- elementary step Al(CH₃)₂* + NiCl₂* → Al(CH₃)₂Cl* + NiCl* on Al-terminated Ni₂Al₃(101̄1): rev-vdW-DF2 (remark: this method puts whole depositions too far uphill) reaction energy with each species adsorbed separately -0.18 eV
- amorphous In-Ga-Zn-O (In:Ga:Zn = 2:1:3), Zn atom (bonded to 5 O at 1.94 to 2.16 Å), no defects, quench #6: r2SCAN meta-GGA (remark: such values missed their lab check; a learned potential made the glass) ⁶⁷Zn quadrupolar coupling constant C_Q -14.5 MHz, η_Q 0.83
- fluorinated w-ZnO(101̄0), 11.9 F nm⁻², O atom (bonded to H and C; donating an H bond to O) of intact adsorbed hexafluoroacetylacetone (enol), θ = 0.75 nm⁻²: r²SCAN ΔSCF on r²SCAN+rVV10 geometries (remark: not checked against measurements; the surface is metastable, as it has a lower form; at best metastable, as a reacted form is lower; a bond of the surface opens) initial-state part of the O 1s shift (relative to O bonded to H and C in gaseous Hhfac) 1.51 eV
- non-crystalline In-Ga oxide of metal composition In:Ga = 1:1, O atom (bonded to 2 In and 2 Ga; 3.26 Å from the defect) at an O vacancy (charge +2; the missing O was bonded to 1 In and 3 Ga; nearest metals Ga at 2.2 Å, Ga at 2.3 Å, Ga at 2.3 Å, In at 2.7 Å and Ga at 3.0 Å): HSE06 on r²SCAN geometries (remark: such values missed their lab check; a learned potential made the glass; the sign means little, as η is near 1) C_Q(¹⁷O) -1.94 MHz
- wurtzite ZnO with Ge on 2.08% of the cation sites and compensating vacancies on 2.08% of the cation sites, stress-free, one quasi-random Zn46GeO48 cell, uniform polarization reversal through the layered hexagonal structure: r²SCAN+rVV10 (remark: not checked against measurements) energy barrier for polarization reversal 92.2 meV per formula unit, energy of the polarization-reversed state with respect to the starting state, for a fixed dopant arrangement 0.0 meV per formula unit, spontaneous polarization P_s (half the switched charge along c) 85.1 μC/cm2
- V_O near the amorphous-Al₂O₃/ZnO(112̄0) interface, distance from interface 1 into the ZnO: 0.5 Å: TASK (remark: one site in one model; the same calculation in HSE06 missed its lab check) thermodynamic charge transition level ε(+2/0) referenced to the ZnO valence band maximum 1.19 eV
- amorphous In-Ga-Zn-O (In:Ga:Zn = 5:1:6), In atom (with a share of the trapped electrons; neighbours O at 2.17, 2.19, 2.20, 2.27 and 2.38 Å; nearest metal Zn at 2.71 Å; 2.01 Å from the defect) at an O vacancy holding one H (charge -1; as H on metal; the missing O was bonded to 1 In, 1 Ga and 2 Zn; nearest metals Ga at 1.5 Å, Zn at 1.9 Å, In at 2.0 Å, Zn at 2.7 Å and Zn at 2.8 Å): r2SCAN meta-GGA (remark: a learned potential made the glass; it may ionize in a larger cell; metals trap two of the electrons, and in HSE06 such forms are almost never as stable as charge +1) number of s electrons gained within the atom's sphere on introducing the defect 0.08
- lone Co adatom on the Sb-alloyed Ru(0001) surface, with Sb in 25% of top-layer sites: DFT (PBEsol) (remark: not checked against measurements; the added element's arrangement is assumed) surface migration energy by the hopping mechanism, easiest direction 0.711 eV, E_exch, barrier for swapping with a top-layer atom 0.906 eV
- N-site-doped GaN (P63mc, [F]/([F]+[N]) = 2.78%, N_F = 1.2×10²¹ cm⁻³), periodic array of neutral dopants, at the undoped r2SCAN lattice, site symmetry m: r2SCAN meta-GGA (remark: not checked against measurements; another form is close in energy, and other methods may prefer it) average distance from F to its nearest neighbors 2.238 Å, shortest F nearest-neighbor distance 1.919 Å, maximum F–ligand bond length 2.863 Å, displacement of the F atom from its ideal lattice site 1.10 Å, average nearest-neighbor distance of the replaced atom in the undoped crystal 1.948 Å, mean stress-free linear lattice strain 0.194 %
- otherwise H-covered diamond(110), reaction SiH3* → SiH2* + H* (decomposition of an adsorbed fragment; the group's H moves to a surface C atom that is bonded to its site) at two bonded surface atoms (C-SiH3 and bare C), A_cell = 1.07 nm²: RPBE//r²SCAN+rVV10 (remark: not checked against measurements; the reference surface relaxed to a lower form) reaction energy (E_products − E_reactants) -0.08 eV
- RhSi (rhodium silicide) in Pnma, Fe in solid solution, rich limits from the elemental reference phases or the onset of spontaneous vacancy formation, neglecting secondary compound phases: RPBE on r²SCAN geometries (remark: not checked against measurements) equilibrium E_a for interstitial diffusion from the ground-state site, Rh-rich 2.41 eV, equilibrium E_a for interstitial diffusion from the ground-state site, Si-rich 3.77 eV
- an extra Ar atom in amorphous TaN, in one cell, at the most stable site, with nearby atoms N 2.54, N 2.68, Ta 2.75, Ta 2.76, N 2.81, Ta 2.83, N 2.84, N 2.85, Ta 2.86, N 2.91, Ta 3.25, Ta 3.26, Ta 3.37, Ta 3.45, Ta 3.48 Å away, without zero-point energy: RPBE on rescaled r²SCAN geometries (remark: not checked against measurements; a learned potential made the glass) incorporation energy at the most stable site per atom, relative to Ar gas 3.82 eV
- non-crystalline In-Ga oxide of metal composition In:Ga = 2:1, O atom (bonded to 3 Ga; 2.78 Å from the defect) at an O vacancy holding one H (charge +1; as H on metal; the missing O was bonded to 2 In and 2 Ga; nearest metals Ga at 1.8 Å, Ga at 2.6 Å, In at 2.7 Å, Ga at 3.5 Å and Ga at 3.5 Å): r2SCAN meta-GGA (remark: not checked against measurements; a learned potential made the glass; includes a lasting rearrangement of the glass; without the cell's charged background, about 0.2 eV higher per unit of positive charge; with the core hole its sign may differ) ΔE_B(O 1s, initial state) with respect to the pristine-film O average 0.72 eV, initial-state chemical shift of the O 1s XPS binding energy from the same atom's defect-free value -0.17 eV
- ZrO₂(1̄11) (monoclinic, hydroxylated, bridging OH at 4.5 nm⁻²), C atom (bonded to 3 C and Ru; one of 2 alike) of intact adsorbed Ru(EtCp)2, θ = 0.75 nm⁻²: HSE06 ΔSCF on r²SCAN+rVV10 geometries (remark: not checked against measurements) core-level C 1s binding-energy shift (relative to C bonded to 3 C and Ru in gaseous Ru(EtCp)2) -0.37 eV
- Si₀.₅Ge₀.₅(100)-(2×1):H (one H per dimer atom), etch step (*Ge)(*Si)Ge(OH)2 + H2O(g) + H2O(g) → (*Ge)Ge(OH)3 + *SiH + H2O(g) (H2O breaking the Ge-Si back bond, with a second H2O as the proton's relay; once the site has reacted with 1 H2O), the Ge atom with initial neighbours O 1.79 Å, O 1.80 Å, Si 2.40 Å, Ge 2.44 Å, cleaving its 2.40 Å bond, 1.22 nm² slab cell: HSE06-D3(BJ)//r²SCAN+rVV10 (remark: r2SCAN+rVV10 missed its lab check on barriers; a lower path may exist; one random arrangement of the alloy) activation energy from the adsorbed state 2.38 eV, energy of the transition state with respect to the infinitely separated reactants 1.37 eV, energy barrier for the back reaction from the adsorbed product complex 1.46 eV
- silicon (100)-(2×1) whose dimers each carry one OH and one hydrogen, with all OH on one side of the row, recoil ejection of Si from the surface, outward normal kick, Si site with 4 Si-Si bonds to the surface, 3.26 Å down from the uppermost atom, 1.18 nm² surface cell at 0 K: r²SCAN molecular dynamics (remark: this method missed its lab check on differences between elements' cohesive energies; it probably has to squeeze past another atom; a weaker kick sends it skimming sideways, and might free it in the end; from the kinematics of one elastic head-on hit from behind, so not a sputtering threshold) minimum incident He ion energy to reach the recoil threshold 30.9 eV, minimum incident Ne ion energy to reach the recoil threshold 13.9 eV, minimum incident Ar ion energy to reach the recoil threshold 13.9 eV, minimum incident Kr ion energy to reach the recoil threshold 18.0 eV, minimum incident Xe ion energy to reach the recoil threshold 23.3 eV, threshold incident electron energy E_th for knock-on ejection 151 keV
- gaseous SiI(OMe)2, name: iododimethoxosilicon: binary-encounter-Bethe (BEB) theory on G0W0 levels//ωB97X-D3(BJ) (remark: not checked against measurements) electron energy at the ionization cross section maximum 70 eV
- ordered Mg₀.₂₅Zn₀.₇₅Se in P4̄3m, Zn-site P (PZn), ordered alloy: G0W0@r²SCAN + r²SCAN relaxation energies (remark: an unsure finite-size correction; a charge may not be stable; the host's gap may be too narrow; not converged with the cell's size; not checked against measurements) transition level ε(3+/2+) measured from the VBM 0.65 eV
- the reaction cyclo[C(CH2CH3)(Si)CHCHCHCH]* → (EtCp)* + Si* on Co/Si-terminated CoSi2(110): harmonic transition-state theory on RPBE//rev-vdW-DF2 log10 of the rate constant of the forward reaction in s⁻¹ at 200 °C 4.9, log10 of the rate constant of the forward reaction in s⁻¹ at 300 °C 6.3, log10 of the rate constant of the forward reaction in s⁻¹ at 400 °C 7.3, log10 of the reverse rate coefficient in s⁻¹ per surface site at 300 °C, for unit coverages of the reacting species 8.3
- the reaction Ni(PF3)4* → Ni(PF3)3* + PF3* on Ni/Si-terminated NiSi(111) precovered with 3.9 I per nm², 1.54 nm² cell: r²SCAN+rVV10//rev-vdW-DF2 (remark: the same calculation in rev-vdW-DF2 missed its lab check on clean surfaces' barriers) activation energy (E_a) relative to the adsorbed reactant state 1.35 eV, energy of the activated complex relative to the reactant in the gas phase 0.69 eV
- reaction Hf(N(CH3)2)3(Cp)* + H* → Hf(N(CH3)2)3* + CpH* on Hf/N-terminated HfN(100): rev-vdW-DF2 (remark: this method puts whole depositions too far uphill) reaction energy with each species adsorbed separately -0.31 eV
- BCl3 adsorbed on hydroxylated MgO(111), with 13.1 bridging OH per nm², coverage 1.09 per nm², intact: rev-vdW-DF2//r²SCAN+rVV10 (remark: not checked against measurements; a bond of the surface opens) adsorption energy E_ads (negative = exothermic) -1.83 eV
- single W impurity atom in glassy SiOₓ with x = 1.5, charge state +1, averaged over cells: r²SCAN+rVV10 on r²SCAN geometries (remark: not checked against measurements; the glass is a bond-switching model; an electronic state is unsure) diffusion barrier for 10 Å of travel starting at the global-minimum site 2.74 eV
- non-crystalline Ga-Zn oxide of metal composition Ga:Zn = 2:1, Zn atom (bonded to 4 O; 3.44 Å from the defect) at interstitial H (charge -1; as H on metal; nearest metals Ga at 1.7 Å, Zn at 1.8 Å, Ga at 2.2 Å, Zn at 3.0 Å and Ga at 3.1 Å): r2SCAN meta-GGA (remark: not checked against measurements; a learned potential made the glass; usually not the lowest form at this charge; without the cell's charged background, about 0.2 eV higher per unit of positive charge; with the core hole its sign may differ) ΔE_B(Zn 1s, initial state) with respect to the pristine-film Zn average -0.39 eV, initial-state chemical shift of the Zn 1s XPS binding energy from the same atom's defect-free value -0.20 eV